Simulation summary

PtInI7 (space group P-1) was studied in r2SCAN+rVV10, where its ρ_calc equals 5.63 g/cm3, its E_hull (compound itself excluded from the hull) equals 52 meV/atom and its cohesive energy equals 2.42 eV/atom.

Within r2SCAN+rVV10, Na2Si5B50O18 (space group P1) is found to have a ρ_calc of 2.63 g/cm3, an E_hull (compound itself excluded from the hull) of 55 meV/atom and a cohesive energy of 6.39 eV/atom.